bare Ru(0001), reaction MeSH → SMe* + H* (by S-H scission; MeSH = methanethiol), 1.01 nm² cell, gas at 10 Pa
functional: transition-state theory on rev-vdW-DF2//r²SCAN+rVV10
remark: this method missed its lab check on sticking probabilities
log10 of the net rate per site in s⁻¹ at 150 °C, ignoring competing reactions: 4.6
log10 of the net rate per site in s⁻¹ at 250 °C, ignoring competing reactions: 4.5
log10 of the net rate per site in s⁻¹ at 350 °C, ignoring competing reactions: 4.5
log10 of the net rate per site in s⁻¹ at 450 °C, ignoring competing reactions: 4.5

α-Al<sub>2</sub>O<sub>3</sub>, oxygen self-interstitial, spin-1 center in the +2 charge state, symmetry close to C1
functional: DD-PBE0 on HSE06 geometries
remark: a lower, rearranged state exists; the ground state is unsure
net spin magnetization summed over all Al sites: -0.02 electrons
net spin magnetization summed over all O sites: 2.02 electrons

GaAl7N8 in Cm, Cr on Ga's site, an ordered alloy
functional: r2SCAN meta-GGA
nearest-neighbour Cr–N distance, charge state 0: 1.96 angstrom
Cr off-site displacement, q = 0: 0.07 angstrom
nearest-neighbour Cr–N distance, charge state -1: 2.02 angstrom
Cr off-site displacement, q = -1: 0.04 angstrom
nearest-neighbour Cr–N distance, charge state -2: 2.09 angstrom
Cr off-site displacement, q = -2: 0.13 angstrom

SiO<sub>2</sub> in No. 152, α-quartz type, under purely uniaxial tensile stress along [10-11]
functional: RPBE
remark: the indices depend on the axes' setting, which may be turned 180° about c from the usual one
tensile Cauchy stress σ at a strain of 27.5%: 42.1 GPa
tensile Cauchy stress σ at a strain of 28.6%: 42.2 GPa
tensile Cauchy stress σ at a strain of 30%: 42.0 GPa
tensile Cauchy stress σ at a strain of 32.5%: 39.6 GPa

a (111) superlattice of perovskite SrTiO3 and SrSnO3, 3 and 1 cation planes in turn, stress-free, space group C2/m
functional: DFT (PBEsol)
remark: not checked against measurements; its symmetry isn't settled; a negative frequency is imaginary
frequency of the lowest optical mode at Γ in the 40-atom cell without LO-TO splitting: -8 cm^-1
maximum zone-center optical frequency ω<sub>max</sub> for the 40-atom cell excluding LO-TO splitting: 803 cm^-1

La-doped wurtzite GaN with La on 8.33% of cation sites, (0001) film, +2% biaxial strain, one Ga<sub>44</sub>La<sub>4</sub>N<sub>48</sub> SQS, single-domain
functional: DFT-LDA
remark: the same calculation in r2SCAN+rVV10 missed its lab check
piezoelectric modulus d<sub>33</sub>,f of a laterally clamped film along the surface normal: 3.96 pm/V

amorphous InGaZnO<sub>4</sub>, In atom (bonded to 5 O at 2.06 to 2.21 Å), quenched, defect-free, sample ID 4
functional: r²SCAN with semicore states
remark: such values missed their lab check, which had only other elements; a learned potential made the glass
C_Q (e²qQ/h) of ¹¹⁵In: -142 MHz

a-HfO<sub>2</sub> with a surface OH coverage of 6.7 per nm², bis(ethylcyclopentadienyl)ruthenium adsorbed on a full inhibitor layer of trimethoxy(propyl)silane (bound by Si(nPr)(OMe)3 + H* → SiC5H13O2* + CH4O; 2.5 per nm²), less one molecule per cell,, supercell area of 1.19 nm²
functional: rev-vdW-DF2//r²SCAN+rVV10
remark: not checked against measurements; one patch of a glass that a learned potential made
adsorption energy for molecular (undissociated) adsorption, negative if favourable: -0.90 eV

helium–cobalt neutral-atom pair in isolation, lowest state identified, spin-unrestricted SCF
functional: scalar-relativistic r²SCAN
twice the total spin projection (2S_z) at 0.25 Å: 1
twice the total spin projection (2S_z) at 0.3 Å: 1
twice the total spin projection (2S_z) at 0.35 Å: 1
twice the total spin projection (2S_z) at 0.4 Å: 1
twice the total spin projection (2S_z) at 0.45 Å: 1
twice the total spin projection (2S_z) at 0.5 Å: 1

O vacancy with added NH near the interface of amorphous Al<sub>2</sub>O<sub>3</sub> on amorphous InGaZnO<sub>4</sub>, a-InGaZnO<sub>4</sub> side of interface 1, d = 0.2 Å
functional: HSE06 hybrid DFT
remark: one site in one model; the glass itself may hold the carrier; the passivant doesn't stay bonded at the defect; includes a wider rearrangement of the stack; an unsure charge correction; this method missed its lab check
E(+3/0) − E<sub>V</sub>, with E<sub>V</sub> of amorphous InGaZnO<sub>4</sub>: 1.79 eV

ZnO, sulfur–vacancy complex (S<sub>O</sub>–Va<sub>O</sub>), q = 0
functional: r2SCAN meta-GGA
remark: such values missed their lab check
ΔE<sub>B</sub>(O 1s) relative to the perfect crystal (initial state, mean of 2 atoms 2.8 Å from the defect centre): -0.04 eV
ΔE<sub>B</sub>(O 1s) relative to the perfect crystal (initial state, mean of 2 atoms 3.5 Å from the defect centre): 0.02 eV
O 1s initial-state CLS (binding-energy scale, perfect-crystal reference) of one atom at a distance of 3.9 Å from the defect centre: 0.06 eV
O 1s initial-state CLS (binding-energy scale, perfect-crystal reference) of one atom at a distance of 4.1 Å from the defect centre: -0.06 eV
O 1s initial-state CLS (binding-energy scale, perfect-crystal reference) of one atom at a distance of 4.2 Å from the defect centre: -0.05 eV
ΔE<sub>B</sub>(O 1s) relative to the perfect crystal (initial state, mean of 2 atoms 4.5 Å from the defect centre): 0.03 eV

Nb(CH<sub>3</sub>)* → Nb(CH<sub>2</sub>)* + H* on the Si-terminated NbSi<sub>2</sub>(10-12) surface
functional: RPBE//rev-vdW-DF2
remark: the barrier may be too low, as DFT didn't follow the whole path
activation barrier relative to the adsorbed reactant: 1.37 eV

C14 Laves phase LuOs<sub>2</sub>, structure optimized with r2SCAN
functional: r2SCAN meta-GGA
Fermi velocity averaged over the Fermi surface: 3.50 ×10⁵ m/s

a-In–Ga–Zn–O with cation ratio In:Ga:Zn = 1:1:2, Ga atom (neighbours O at 1.81, 1.83 and 1.84 Å; nearest metal Ga at 3.16 Å; 1.81 Å from the defect) with the most spin in its sphere at an O vacancy (charge +1; the missing O was bonded to 1 Ga and 3 Zn; nearest metals Ga at 1.8 Å, Zn at 2.1 Å, Zn at 2.2 Å, Zn at 2.2 Å and In at 2.9 Å)
functional: LAK on r²SCAN geometries
remark: a learned potential made the glass; it may ionize in a larger cell; this form is never the stable one in HSE06
integrated s spin density within the atom's PAW sphere: 0.049 electrons
l = 1 projected spin population in the atom's PAW augmentation sphere: 0.057 electrons
d-orbital spin population in the atom's PAW sphere: 0.015 electrons

gas-phase dissociation WO2H(OiPr)⁻ → WO2(OiPr) + H⁻
functional: ωB97M-V//ωB97X-D3(BJ)
remark: not checked against measurements
0 K dissociation energy: 3.94 eV

SiF<sub>3</sub>N(CH<sub>3</sub>)<sub>2</sub>* → SiF<sub>2</sub>N(CH<sub>3</sub>)<sub>2</sub>* + F* on the Si-terminated C54-TiSi<sub>2</sub>(111) surface
functional: harmonic transition-state theory on optB88-vdW//rev-vdW-DF2
remark: the same calculation in rev-vdW-DF2 missed its lab check on barriers; the saddle is mainly another motion than the bond's breaking
log10 k<sub>f</sub>(200 °C) in s⁻¹: 2.8
log10 k<sub>f</sub>(300 °C) in s⁻¹: 4.2
log10 k<sub>f</sub>(400 °C) in s⁻¹: 5.2
log10 of the site-normalized backward rate constant in s⁻¹ at unit coverages, 300 °C: 2.6
log10 of the reaction probability per incident gas molecule at 300 °C: -7.7